## tetragonal Al5CoSc [P4/mmm], neutral Al-on-Sc antisite, 28-atom cell, μi = μi(pure element)
DFT (LDA) results
remark: doubtful: it includes the strain energy of another functional's geometry
formation energy: 3.1 eV

## L1₂-ordered AgPt3, Fe on the Ag site, 1 of 8 replaced
DFT-r2SCAN results
lattice constant a: 3.958 Å
mean distance from the doped site to its 12 nearest neighbours: 2.752 Å
change in volume per atom: -0.745 %

## monoclinic OsP4Ru [P2/m], (110) facet, t_film = 5.0 Å
BLYP results
electron affinity: 4.3 eV

## hexagonal HfRh6Si4 [P-6m2]
DFT-PBEsol results
density of states within about 0.4 eV of the Fermi level: 0.404 states/eV per atom